* Sc₃HfC₂S₂ [P3m1, no. 156]: PET-OMat-S (machine-learned potential) elastic stiffness constant C44 96.92 GPa, Voigt-Reuss-Hill Poisson ratio ν_VRH 0.208, polycrystalline longitudinal elastic wave velocity v_l 6.947 km/s, polycrystalline shear wave velocity 4.220 km/s, Debye temperature derived from elastic moduli 559.6 K
* YFeGe [I4/mmm, no. 139]: SevenNet-l3i5 (machine-learned potential) elastic stiffness constant C44 35.83 GPa, Voigt-Reuss-Hill Poisson ratio ν_VRH 0.303, polycrystalline longitudinal elastic wave velocity v_l 4.618 km/s, polycrystalline shear wave velocity 2.456 km/s, Debye temperature derived from elastic moduli 312.2 K
* Hf2CoGe2 [P4/mbm]: MACE-MPA-0 (machine-learned potential) elastic stiffness constant C44 120.5 GPa, Voigt-Reuss-Hill Poisson ratio ν_VRH 0.322
* Rb₅AuO₂Te [P4/mmm, no. 123]: MACE-MPA-0 (machine-learned potential) elastic stiffness constant C44 6.92 GPa, largest normal-mode wavenumber at the simulation cell's Brillouin-zone center 513.6 cm-1, Voigt-Reuss-Hill Poisson ratio ν_VRH 0.293, polycrystalline longitudinal elastic wave velocity v_l 2.868 km/s, polycrystalline shear wave velocity 1.551 km/s, Debye temperature derived from elastic moduli 158.4 K